DFT results

Compound & Symmetry & Theory & Calculated E_gap [eV] \\
\hline
tetragonal K2NaNiF6 & No. 139 & hybrid DFT (HSE06) & 3.06 \\